Computed values

Formula, Space group, Case, experiment, Theory, Remark, Electron affinity [eV]
rhombohedral YCuOS (112̄0), R3m, film thickness 11.4 Å, -, DFT (PBEsol), -, 2.49
marcasite-type ruthenium diantimonide (010), Pnnm, film thickness 6.7 Å, -, HSEsol, "doubtful: the step to a band edge, which was taken from another method's bands, may not hold here", 4.95
trigonal ordered In₀.₇₅Al₀.₂₅N (112̄0), P3m1, film thickness 5.1 Å, -, DFT (PBEsol), -, 4.72
Mg2Zn2Br7Cl, -, sheet, -, HSE03, -, 3.05
orthorhombic Cd₃SSe₂ (001), Immm, film thickness 11.8 Å, -, hybrid DFT (HSE06), -, 4.94
monoclinic ordered InTe₀.₂₅Se₀.₅S₀.₂₅, Cm, "two-dimensional crystal, 2-layer", -, DFT (r2SCAN), doubtful, 4.18
triclinic PtPdSe₂S₂, P1̄, "two-dimensional crystal, 1L", -, HSE06@PBE, -, 3.94
tetragonal TaRhO₄ (110), I4₁md, film thickness 4.7 Å, -, HSE06@PBE, -, 5.57
B2NP, R3m, "(11-20) surface, 7.2 Å film", -, DFT (PBEsol), -, 4.92
rhombohedral CdPbTe₂, R3m, "two-dimensional crystal, 2-layer", -, vdW-DF-cx, doubtful, 4.59
aluminium nitride (AlN), -, "neutral vacancy on the N sublattice (VN) in a sheet, 32-atom simulation cell", -, optB88-vdW, -, 2.80
orthorhombic Ca₂SrF₆ (110), Immm, film thickness 6.5 Å, -, PBE+D3(BJ), -, 1.34
tetragonal hafnium(IV) oxide (HfO₂), P4₂/nmc, "(100) slab, film thickness 5.3 Å", HfO2 (phase not stated): electron affinity 2.5 eV, DFT (PBEsol), -, 2.10
orthorhombic ordered Sn₀.₂₅Si₀.₇₅ (100), Pmma, "4.0 Å slab, dangling bonds saturated with H", -, DFT-LDA, -, 3.42
trigonal ordered Si₀.₅Sn₀.₅ (112̄0), P3m1, "4.3 Å slab, dangling bonds saturated with H", -, DFT (PBE), -, 3.23
monoclinic SnSSe, Cm, "two-dimensional crystal, 1L", -, PBE+D3(BJ), doubtful, 5.23